Simulation summary

* MoPAs (C2/m): r²SCAN heat of formation -0.40 eV/atom
* Ca2AlF8, (100)-oriented film, approximately 13 Å thick, indexed in the ordered unit cell, with Mg on the outermost Ca sites: GGA-PBEsol E_vac − EF 8.53 eV